Computed values

r²SCAN+rVV10 run on clean Ir(111), surface Ir atom (bonded to H and 9 Ir, and to C of the adsorbate; 0.1 Å above the adsorbate-free surface's top heavy atom) beside intact adsorbed (1,3-cyclohexadiene)(methylcyclopentadienyl)iridium, adsorption density 0.98 nm⁻² (remark: partly dissociated, with a bond stretched by over 18%) finished: d(Ir–H) = 1.85 Å, minimum Ir–Ir bond length = 2.67 Å, max. Ir-Ir bond distance = 2.81 Å, Ir–C bond length to the adsorbate = 2.19 Å